Calculated properties

Formula  Case  Functional  Remark  Result
amorphous SiO2 with 2.1 OSiMe3 and 2.1 OH per nm²  etch step (*O)3Si(OH) + HF(g) → (*O)3SiF + H2O(g) (HF replacing OH), at the Si that starts bonded to O at 1.60, O at 1.61, O at 1.62 and O at 1.65 Å, whose 1.62 Å bond breaks, 1.45 nm² cell  RPBE//r2SCAN+rVV10  r2SCAN+rVV10 missed its lab check on barriers; one patch of a glass that a learned potential made; one site of one small amorphous model  activation energy from the adsorbed state 1.23 eV; barrier height relative to the separated reactants 1.06 eV; reverse barrier from the adsorbed products 1.46 eV
Si(001)-(2×1):H surface with SB steps of the rebonded type, bare only at the reaction site  reaction BH3(g) → BH2* + H* (dissociative adsorption) at the two atoms of the upper terrace's last dimer (bare Si and bare Si), 4.73 nm² cell  HSE06-D3(BJ)//r2SCAN+rVV10 with a CCSD(T) cluster correction  r2SCAN+rVV10 missed its lab check on barriers  activation energy from the adsorbed state 0.01 eV; transition state energy with respect to the isolated reactants -1.89 eV; ΔE‡_rev 0.06 eV